Simulation summary

Al vacancy on Al/Y-terminated C15 Al2Y(111), ideal cut, lowest-energy termination by PBEsol (remark: not checked against measurements; a lower form of the defect may exist; this ideal face wouldn't be stable in equilibrium) -> effective formation energy at 300 °C relative to the stoichiometric bulk crystal 1.28 eV
NH2/NH-terminated β-Si3N4(0001) (6.0 NH2 nm⁻², 6.0 NH nm⁻²), band of the rock of NH2 bonded to Si (2 modes per cell) at the reacting site before the step N-H* + SiMe3Cl → N-SiMe2Cl* + CH4, 1.5 nm² cell by PBEsol (remark: not checked against measurements; less sure, as it couples to atoms that were held; rough, from few k-points) -> IR intensity per cell summed over both in-plane directions 210 km/mol
α-cristobalite SiO2(101) with a single-silanol density of 4.9 nm⁻², band of the rock of CH3 bonded to N (mixed with the antisymmetric deformation of CH3 bonded to N; the highest in wavenumber of 3 such; 2 modes per cell) at the reacting site after the step O-H* + HfCp(NMe2)3 → O-Hf(C5H5)(NMe2)2* + HNMe2, 1.6 nm² cell by rev-vdW-DF2 (remark: such values missed their lab check in r2SCAN+rVV10; the product may have lower forms) -> intensity-weighted centroid of the harmonic frequencies 1238 cm^-1
Cr + Br system (two neutral atoms in free space), lowest electronic state found, positive if the Br end is positive by scalar-relativistic r2SCAN -> μ(R = 2 Å) -3.28 D
monoclinic ZrO2 [P21/c], La on Zr's site by r2SCAN with HSE06 band edges + a polaron self-interaction correction (remark: less sure for a partly filled d or f shell; a charge may not be stable; the host's gap may be too narrow; this method missed its lab check) -> transition level ε(0/+) measured from the VBM 0.76 eV, transition level ε(0/+) measured down from the CBM 4.45 eV, transition level ε(-/0) measured from the VBM 0.95 eV, transition level ε(-/0) measured down from the CBM 4.26 eV
In-Ga-Zn oxide (amorphous, 10:1:1 metal atomic ratio), O atom (bonded to 3 In; to 4 In without the defect; 2.26 Å from the defect) at an O vacancy (charge +2; the missing O was bonded to 4 In; nearest metals In at 2.2 Å, In at 2.5 Å, In at 2.6 Å, In at 2.6 Å and In at 3.7 Å) by LAK on r2SCAN geometries (remark: such values missed their lab check; a learned potential made the glass) -> oxygen-17 quadrupolar coupling C_Q 5.12 MHz
silicon (110) surface, fully hydrogen-terminated with one H per top Si atom, after adsorbing 4.8 H per nm², removal of one surface atom as SiH2(g), 1.25 nm² cell by rev-vdW-DF2//r2SCAN+rVV10 (remark: not checked against measurements; a rebuilt layer, which a real surface needn't reach; an upper bound) -> ΔE_removal at the most favorable site found, with any ligands drawn from the surface 2.59 eV
Cu(CH3C(O)CHC(CH2)O)(acac) adsorbed on Al-terminated θ-CuAl2(001), acac: acetylacetonate by rev-vdW-DF2 (remark: the surface itself rearranges; a bond is so stretched that an adsorbate may be little more than its pieces) -> shortest adsorbate-to-substrate Cu–Al bond distance 2.37 Å, shortest adsorbate-to-substrate C–Al bond distance 2.09 Å, shortest adsorbate-to-substrate O–Al bond distance 1.82 Å, longest C-C bond length in the adsorbate 1.52 Å, length of the longest C-O bond within the adsorbed species 1.52 Å, adsorbate Cu–O bond length 2.09 Å
(Zn, Hf)-codoped w-AlN with Zn on 8.33% and Hf on 8.33% of cation sites, stress-free, one quasi-random Al40Zn4Hf4N48 cell by LDA (remark: the same calculation in r2SCAN+rVV10 missed its lab check) -> ε_∞ perpendicular to c 4.94, electronic dielectric constant along [0001] 5.26
alpha-GaN, As_Ga defect, charge +2, no free-carrier scattering, 1e20 defects/cm³, 300 K, relaxation-time approximation by PBEsol (partly with r2SCAN force constants) + T-matrix and Boltzmann transport (remark: the same calculation in r2SCAN missed its lab check on dopants that give free carriers; the defect's scattering is probably a little low) -> frequency below which phonons carry 50% of the heat 2.5 THz, phonon mean free path at 50% cumulative thermal conductivity 630 nm
PFO adsorbed on Ru(0001) by rev-vdW-DF2 (remark: this method missed its lab check) -> formation energy referenced to gas-phase H2O, PH3, HF and H2 -2.65 eV
In-Ga-Zn oxide (amorphous, 2:2:1 metal atomic ratio), O atom (bonded to 1 In, 1 Ga and 1 Zn; 1.79 Å from the defect) at interstitial H (charge -1; as a hydroxyl; nearest metals Zn at 2.4 Å, In at 2.7 Å, In at 2.8 Å, Ga at 2.9 Å and In at 3.1 Å) by LAK on r2SCAN geometries (remark: such values missed their lab check; a learned potential made the glass; metals trap two of the electrons, and in HSE06 such forms are almost never as stable as charge +1) -> oxygen-17 quadrupolar coupling C_Q 3.71 MHz
amorphous InGaZnO4 (a-InGaZnO4), In atom (bonded to 6 O; 3.66 Å from the defect) at an O vacancy holding one H (charge +1; as H on metal; the missing O was bonded to 2 Ga and 1 Zn; nearest metals Zn at 2.2 Å, Ga at 2.2 Å, Ga at 2.4 Å, Zn at 2.8 Å and Ga at 3.2 Å) by r²SCAN (remark: not checked against measurements; a learned potential made the glass; without the cell's charged background, about 0.2 eV higher per unit of positive charge; with the core hole its sign may differ) -> In 1s XPS binding energy shift (initial-state approximation) referenced to the mean of all In sites in the defect-free film -0.23 eV, initial-state In 1s core-level binding energy shift relative to the same atom in the defect-free structure -0.05 eV
H12Si108 model of a-Si:H with 10% H, one CO2 molecule, at one cell's lowest site, centred 2.16 Å from the nearest atom of the undisturbed glass, closest contact C to H 2.29 Å, at rest by r2SCAN+rVV10 (remark: a learned potential made the glass; for the intact gas, which may also react with the glass) -> 7th highest harmonic eigenfrequency of the guest with the glass immobilised 120 cm^-1, 8th highest harmonic eigenfrequency of the guest with the glass immobilised 80 cm^-1, 9th highest harmonic eigenfrequency of the guest with the glass immobilised 60 cm^-1
O vacancy near the interface in HfO2/SiO2/Si(001), 0.1 Å into the amorphous SiO2 from interface 1, the upper (001) face of Si against SiO2, at a site bonded to 2 Si, Fermi level at the VBM of Si, against O2 molecules by r²SCAN (remark: one site in one model; a lower electronic state wasn't relaxed; not checked against measurements) -> E_f (q = -2) 8.55 eV
interstitial boron impurity at the Σ9 (114)[1-10] symmetric tilt grain boundary in body-centred cubic molybdenum, one B atom per 0.21 nm² of boundary, pulled along its normal at 0 K with the lateral lattice held, 36-site bicrystal 4.5 Å across at its narrowest with boundaries 14 Å apart by PBEsol (remark: not checked against measurements; usually a few % past an instability) -> ideal strength in tension, taken as the highest normal stress 41.9 GPa